AlHI2 adsorbed on Mo(110) / detailed balance with unit sticking on r²SCAN+rVV10//rev-vdW-DF2 (remark: the same calculation in rev-vdW-DF2 missed its lab check on binding energies; a bond is so stretched that an adsorbate may be little more than its pieces; some starts fell apart, so it may be short-lived) / log10 k_des(200 °C) in s⁻¹ -30.9 / log10 k_des(300 °C) in s⁻¹ -22.6 / log10 k_des(400 °C) in s⁻¹ -16.7